MoI* → Mo* + I* on Mo(111)
functional: r²SCAN+rVV10//rev-vdW-DF2
remark: the same calculation in rev-vdW-DF2 missed its lab check
reaction barrier measured from the adsorbed reactant: 0.33 eV

dissociation of adsorbed cyclo[C(CH(CH3)2)CH2CH2CH(CH3)CHCH] into cyclo[C(CH(CH3)2)CH2CH2C(CH3)CHCH]* and H* on Ru(10-15)
functional: r²SCAN+rVV10//rev-vdW-DF2
remark: the same calculation in rev-vdW-DF2 missed its lab check
reaction barrier measured from the adsorbed reactant: 0.28 eV

*CH2C(O)CHCCHCH → *CH2C(O)CHCCHC + *H over Rh(111)
functional: RPBE//rev-vdW-DF2
reaction barrier measured from the adsorbed reactant: 0.58 eV